R-3c LaCuO3(01-12) on Pm-3m Po(100) was studied in r²SCAN+rVV10, where its work of separation equals 1.36 J/m², its shortest distance across equals 2.09 Å and its contact potential equals 1.36 eV.

an AgCoO₂(101̄0)/RuAs₂(010) junction, lattice match 2 was studied in r²SCAN+rVV10 with HSE06 band edges, where its valence offset (film less substrate) equals -1.12 eV and its conduction offset (film less substrate) equals 0.673 eV.

GaAs(110) covered by PdSi(101) was studied in r²SCAN+rVV10 (remark: this method failed a lab check: work of separation), where its work of separation equals 1.19 J/m².

SrTiO₃(100) covered by BaO(100), lattice match 2 was studied in r²SCAN+rVV10, where its work of separation equals 1.08 J/m², its shortest distance across equals 1.85 Å and its interface dipole equals -2.65 eV.

Within r²SCAN+rVV10 with HSE06 band edges, the Cu(001)–Ca-terminated orthorhombic perovskite-type CaSnO₃(010) interface is found to have an electron barrier of 0.534 eV.

Within r²SCAN+rVV10 with HSE06 band edges, the 2D heterostructure PtSeTe/PtSeS (remark: this method failed a lab check: barrier for holes) is found to have a hole barrier from the lower sheet into the upper of -1.54 eV.

Mo₂N(001) covered by monoclinic MoTe₂(001) was studied in r²SCAN+rVV10, where its work of separation equals 1.45 J/m², its shortest distance across equals 2.68 Å and its contact potential equals 1.01 eV.

Within r²SCAN+rVV10 with HSE06 band edges, a Si(111)/Bi₂O₂Se(112) junction, lattice match 3 is found to have a valence offset (film less substrate) of 1.18 eV and a conduction offset (film less substrate) of 1.35 eV.

P4/nmm LaSF(001) on Pnma LaYO3(100) was studied in r²SCAN+rVV10 with HSE06 band edges, where its valence offset (film less substrate) equals 0.632 eV and its conduction offset (film less substrate) equals -3.37 eV.

a rhombohedral CuAlO₂(011̄2)/AgGaS₂(101) junction was studied in r²SCAN+rVV10 with HSE06 band edges, where its valence offset (film less substrate) equals -0.221 eV and its conduction offset (film less substrate) equals 1.01 eV.

Within r²SCAN+rVV10, BiAlO₃(112̄0) covered by LaTaO₄(100) is found to have a shortest distance across of 2.27 Å and an interface dipole of -2.10 eV.

Within r²SCAN+rVV10, CoSi(110) covered by Ti₆Ge₅(010) is found to have a work of separation of 2.85 J/m², a shortest distance across of 2.24 Å and a contact potential of -1.12 eV.

WS₂(0001) covered by PrSF(001) was studied in r²SCAN+rVV10, where its work of separation equals 0.292 J/m², its shortest distance across equals 3.45 Å and its interface dipole equals -0.0967 eV.

Si(110) covered by CaNb₂O₆(100), lattice match 2 was studied in r²SCAN+rVV10, where its work of separation equals 0.416 J/m², its shortest distance across equals 3.08 Å and its interface dipole equals -1.54 eV.

Within r²SCAN with HSE06 band edges, InP(001) covered by MoSi₂ (remark: this method failed a lab check: a barrier's change between two contacts on one III–V crystal; this method failed a lab check: a barrier's change between two nitrides or other such compounds on Si or Ge) is found to have an electron barrier of 0.408 eV and a hole barrier of 0.928 eV.

CdSnAs₂(110) covered by BaZrO₃(110) was studied in r²SCAN+rVV10, where its work of separation equals 1.12 J/m², its shortest distance across equals 2.08 Å and its interface dipole equals -1.27 eV.

Within HSE06 + SOC, the interface of ZnS with ZnS₀.₅Se₀.₅, pseudomorphic on ZnS(001) is found to have an electron barrier from the first layer into the second of -0.106 eV, a hole barrier from the first layer into the second of -0.518 eV, a computed first layer's gap of 3.39 eV and a computed second layer's gap of 2.76 eV.

Within r²SCAN+rVV10 with HSE06 band edges, a Cd(101̄0) contact on Ba₂ZnO₃(001) (remark: this method failed a lab check: a barrier's change between two metals on one substrate) is found to have an electron barrier of 1.68 eV and a hole barrier of 2.79 eV.

Within r²SCAN+rVV10, Ti₅Se₄(110) covered by Cr₂AlC(101̄0) is found to have a work of separation of 0.968 J/m², a shortest distance across of 2.34 Å and a contact potential of 0.822 eV.

tetragonal TlInSe2 [I4/mcm] was studied in HSE, where its computed band gap equals 1.21 eV. Experiment gives it a band gap of 1.22 eV (single crystal, 300 K, indirect).

Within QSGW with the vertex, chalcopyrite CdSiAs₂ is found to have a band gap by QSGW with the vertex of 1.56 eV and a least direct gap by QSGW with the vertex of 1.56 eV. When it is measured, the band gap is 1.55 eV (chalcopyrite, at Γ) and the band gap is 1.52 eV (chalcopyrite, 300 K, direct, undoped).

amorphous Al0.6Hf0.4O1.7 on 4H-SiC was studied in r²SCAN with hybrid band edges (remark: a learned potential made the glass; this method failed a lab check: barrier for electrons), where its electron barrier equals 0.945 eV.

hexagonal Zr₁₀Ga₃Sb₃ [P6̄2m, no. 189] was studied in r²SCAN, where its bulk modulus equals 116 GPa.

SrF₂(111) covered by MgCu₂(100) was studied in r²SCAN+rVV10, where its shortest distance across equals 1.98 Å and its interface dipole equals 1.42 eV.